gaseous TaF3(NH2), name: amidotrifluorotantalum
functional: ωB97X-D3(BJ)
center-to-ligand Ta-F separation: 1.889 angstrom
distance between the tantalum and nitrogen atoms: 1.961 angstrom
smallest angle between two Ta–F bonds at the same Ta atom: 99 degrees
∠(F–Ta–F)_max: 134 degrees
minimum F-Ta-N angle: 101 degrees
largest fluorine–tantalum–nitrogen bond angle: 128 degrees

(101) surface of α-cristobalite SiO2 with a single-silanol density of 4.9 nm⁻², surface O atom (bonded to Si, and to Mo of the adsorbate; level with the adsorbate-free surface's top heavy atom) beside the adsorbed product of the step O-MoOCl3* + H → O-MoOCl2* + HCl (earlier: MoOCl4 binds at O-H and loses Cl as HCl), coverage 0.61 per nm²
functional: PBEsol ΔSCF on r2SCAN+rVV10 geometries
remark: its lab check passed, but had no case like this; the product may have lower forms
O 1s core ionization energy (relative to the vacuum level of the surface with no adsorbate, calibrated using one experimental peak): 537.04 eV
binding energy offset of the oxygen 1s photoemission peak from the substrate's own peak: -0.90 eV

Li/GaSe monolayer with one upper-face Se monovacancy (one Li atom, no substrate)
functional: RPBE on r2SCAN+rVV10 geometries
remark: the same calculation in r2SCAN+rVV10 missed its lab check; a site away from the opening is lower
binding energy at the most stable site, relative to the free atom (positive = bound): 1.82 eV
energy of the lowest-energy site referenced to the adatom on the pristine sheet: -0.94 eV

C in Fd-3m, N on C's site at the coherent twin boundary on (111), charge 0, with its carrier, as in a heavily doped crystal
functional: HSE06 on r2SCAN geometries
remark: not checked against measurements
segregation energy at the site closest to the fault plane (negative = bound): -0.059 eV
ΔE_seg (most favorable site near the fault, negative = segregation favored): -0.119 eV

hexagonal BN, H_i–V_B complex, at the measured lattice, charge -1, spin 1/2, about C2v symmetry
functional: PBEsol on HSE06 geometries
N↑ − N↓ summed over all B atoms: 0.04 electrons
N↑ − N↓ summed over all H atoms: 0.03 electrons
N↑ − N↓ summed over all N atoms: 0.93 electrons

HfF4 in the amorphous phase, top Hf atom (originally bonded to 6 F) carrying 1 NMe2 (the surface has 1 F fewer), 1.39 nm² cell
functional: r2SCAN+rVV10
remark: one site of one small amorphous model
atoms-in-molecules (AIM) Bader charge of Hf: 2.75 e
Σq_Bader over the ligands: -0.45 e
outward shift of the Hf atom: 0.03 angstrom
minimum Hf-surface bond length: 2.09 angstrom
no. of Hf-surface bonds left: 4

the reaction AlHCl2* → AlHCl* + Cl* on Al/Co-terminated CoAl(110)
functional: harmonic transition-state theory on optB88-vdW//rev-vdW-DF2
remark: the same calculation in rev-vdW-DF2 missed its lab check on barriers
log10 kf(200 °C) in s⁻¹: 10.8
log10 kf(300 °C) in s⁻¹: 11.0
log10 kf(400 °C) in s⁻¹: 11.2
log₁₀(k_−1/s⁻¹), reverse step, per site with θ = 1 for each reacting adsorbate, T = 300 °C: 9.4
log10 of the reactive sticking probability at 300 °C: 0.0

Cu in Fm-3m, #225, complex of an interstitial B atom and a substitutional Cl_Cu defect, 108-site supercell, 1.95 Å apart, sharing no host neighbours, B beside 5 Cu
functional: r²SCAN
relaxation volume change ΔV_rel on pairing: -1.7 Å³
greatest distance moved by a host atom: 0.19 angstrom
net Bader charge of boron: 0.08 e
shortest boron-copper distance: 1.99 angstrom
net Bader charge of chlorine: -0.72 e
shortest chlorine-copper distance: 2.29 angstrom

[WO2(C6H4NO2)(OH)(H2O)] species in an aqueous medium, octahedral, singlet, ligand bound by 1 carboxyl O and 1 ring N; ligand, in any protonation state: picolinate
functional: B3LYP-D4/C-PCM with 12 explicit outer waters
number of hydrogen bonds accepted from outer-sphere water molecules: 4

gas-phase dissociation IrCp(CO)(SMe2) → Ir(CO)(SMe2) + Cp
functional: PBE0-D3(BJ)//ωB97X-D3(BJ)
remark: not checked against measurements
0 K bond dissociation energy: 3.57 eV

polar orthorhombic (space group No. 29) ZrO2 co-substituted with Al (3.12% of cation sites) and Ga (3.12% of cation sites) plus compensating O-site vacancies (1.56% of O sites), stress-free, one quasi-random Zr30AlGaO63 cell, uniform polarization reversal with oxygen crossing the cation planes, through Pbcm
functional: DFT-LDA
remark: not checked against measurements
ferroelectric switching barrier: 119.4 meV per formula unit
reaction energy of polarization switching, E_final − E_initial, without dopant rearrangement: 9.6 meV per formula unit
spontaneous polarisation along c, taken as half the switched charge: 71.3 μC cm⁻²

gaseous HfCl3(NiPr2)⁻, doublet, anion of: trichloro(diisopropylamido)hafnium
functional: ωB97X-D3(BJ)
Hirshfeld charge of the hafnium atom: 0.38 e
minimum Hirshfeld atomic charge q(Cl): -0.36 e
maximum Hirshfeld atomic charge q_max(Cl): -0.34 e
Hirshfeld charge on the diisopropylamido ligand: -0.33 e
Hirshfeld spin density on Hf: 0.78
Hirshfeld Nα − Nβ for each Cl atom: 0.04

gas-phase dissociation ZnCl(NEtMe)⁺ → Zn(NEtMe) + Cl⁺
functional: ωB97M-V//ωB97X-D3(BJ)
remark: not checked against measurements
ΔE of dissociation at 0 K: 9.86 eV

amorphous Al2O3 with 7.2 F atoms/nm², surface Al atom (bonded to F and 2 O, and to F of the adsorbate; 1.0 Å below the adsorbate-free surface's top heavy atom) beside intact adsorbed WF6, coverage 0.90 per nm²
functional: r2SCAN+rVV10
remark: one small patch, and a learned potential made the glass; the surface is metastable, as it has a lower form; a bond of the surface opens
Al-F bond distance: 1.64 angstrom
minimum Al–O bond length: 1.74 angstrom
max. Al-O bond distance: 1.79 angstrom
Al(surface)-F(adsorbate) bond distance: 1.74 angstrom

Zn(C2H5)2F* → Zn(C2H5)F* + C2H5* on Ru(0001)
functional: r2SCAN+rVV10//rev-vdW-DF2
remark: this method puts whole depositions too far uphill
reaction energy with each species adsorbed separately: -0.31 eV

an isolated pair of neutral Al and Kr atoms, lowest electronic state found, relative to the separate atoms
functional: scalar-relativistic r2SCAN
remark: not checked against measurements
pair potential V(r) at r = 0.5 Å: 978.9 eV
pair potential V(r) at r = 0.6 Å: 563.0 eV
pair potential V(r) at r = 0.7 Å: 333.3 eV
pair potential V(r) at r = 0.8 Å: 210.5 eV
pair potential V(r) at r = 0.9 Å: 141.0 eV
pair potential V(r) at r = 1 Å: 97.93 eV

HF-mediated Si–N bond breaking with H3O⁺ participation in the Si(NHSiH3)(NH2)2-NH2 cluster model of SiN_x in aqueous media, 3 further explicit waters, etchant at 1 mol/L, its parts already together, associative path
functional: ωB97M-V/C-PCM//B3LYP-D4
remark: this method missed its lab check; the change with temperature is unreliable; ωB97M-V's Si-N barriers are far below those from measured etch rates
log₁₀(k_TST/s⁻¹) per bond (80 °C, [preassociated etchant] = 1 M): 8.3

aqueous complexation reaction [Ba(H2O)9]2+ + NH3 = [Ba(NH3)(H2O)8]2+ + H2O
functional: ωB97M-V/C-PCM//B3LYP-D4 with no outer waters
remark: the same calculation in ωB97M-V/SMD missed its lab check
log K for binding at 25 °C: -1.4

gas-phase dissociation AlMe(NHtBu) → AlMe + NHtBu
functional: r2SCAN-D4//ωB97X-D3(BJ)
remark: not checked against measurements
0 K bond dissociation energy: 2.85 eV

wurtzite MgO with 3 Be for Mg in 16 formula units, lowest arrangement found, stress-free
functional: DFT-LDA
remark: not checked against measurements; the wurtzite cell's phonons weren't tested
energy relative to the rock-salt phase: 48.0 meV per formula unit

a-InGaZnO (In:Ga:Zn = 1:1:4), O vacancy holding one H (charge 0; as H on metal; the missing O was bonded to 1 Ga and 2 Zn; nearest metals Ga at 1.8 Å, Zn at 1.9 Å, Zn at 2.1 Å, Zn at 3.2 Å and Zn at 3.2 Å)
functional: HSE
remark: not checked against measurements; a learned potential made the glass
ΔE vs. the mean of the q+1 and q−1 charge states (state q never stable if ΔE > 0): 0.83 eV

Ge on Sn's site in free-standing monolayer 1T-SnS2
functional: HSE
remark: a lower bound, as the guest's own compounds aren't counted; not checked against measurements
E_f (q = 0, Sn-rich, μ_Ge = μ(diamond-structure Ge)): 0.81 eV
E_f (q = 0, S-rich, μ_Ge = μ(diamond-structure Ge)): -0.55 eV

gaseous S(OMe)2, name: dimethoxosulfur
functional: CCSD(T)//ωB97X-D3(BJ)
remark: not checked against measurements
IE_v: 8.77 eV
adiabatic IE: 8.21 eV
adiabatic electron affinity EA_ad: 0.07 eV

CH3O adlayer on the Mo/Si-terminated (110) surface of tetragonal MoSi2, 1.25 nm² cell
functional: optB88-vdW//rev-vdW-DF2
remark: not checked against measurements; the surface itself rearranges; may be far too high, as forms that rebuild the surface were set aside
adlayer formation energy per adsorbate at 12.0 nm⁻², from CH4(g), H2O(g) and H2(g): 0.82 eV